Q: What does SCAN give for substitutional Se on the O site (Se_O) (site 2 of 2) in NaZnSO4F [C2/c, No. 15] (sublattice concentration 1/16) (remark: doubtful: it includes the strain energy of another functional's geometry)?
A: The substitution energy E_sub is 3.94 eV.

Q: What does HSE give for MgTe [Cmc21, No. 36]?
A: The G_Hill is 13.20 GPa, the aggregate Young's modulus Y (VRH) is 35.42 GPa, the Poisson's ratio (Voigt–Reuss–Hill average) is 0.342, the longitudinal acoustic velocity (polycrystalline average) is 3.828 km/s, the transverse elastic wave velocity in the polycrystal is 1.877 km/s and the ΘD (elastic) is 194.4 K.

Task: estimate the HISS result for Cu substituting for Al (site 3 of 3) in TiAl2 [Cmmm] (1 in 24).
Answer: DOS within ~0.4 eV of EF 0.320 states/eV per atom

Task: estimate the r2SCAN+SOC result for Ag substituting for Cu in Mo6IrCu [Pm-3] (1 in 4).
Answer: substitution energy E_sub 1.03 eV